r2SCAN0 predicts that Ca23 O32 Rb1 Ta1 Zr3 (Fmm2) has a total (electronic + ionic) dielectric constant of 11.9.

HSE06 gives Dy2 Ge1 Mg1 O6 (P2<sub>1</sub>/c) a total (electronic + ionic) dielectric constant of 16.0.

r2SCAN+U, with HSE06's ε∞ gives Al1 Mn2 O8 Sc3 (P4<sub>3</sub>32) a total (electronic + ionic) dielectric constant of 13.3.

r2SCAN+rVV10 predicts that H1 Na5 O3 (Cmc2<sub>1</sub>) has a total (electronic + ionic) dielectric constant of 5.9.

HSE06 predicts that Sr2CaWO6 (P21/c) has a total (electronic + ionic) dielectric constant of 20.7.

HSE06 predicts that aragonite-type LaBO<sub>3</sub> has a total (electronic + ionic) dielectric constant of 14.6. Measurements on LaBO3 (Pnma) find a static permittivity of 11.8 (ceramic, at about 15 GHz, sintered at 1300 C).

r2SCAN gives O13 Sc2 Ti5 (Cmcm) a total (electronic + ionic) dielectric constant of 44.0.

r2SCAN gives Cu3 Ir8 Li4 Sb4 Sc3 Sn6 Zr7 (Cm) a total (electronic + ionic) dielectric constant of 27.1.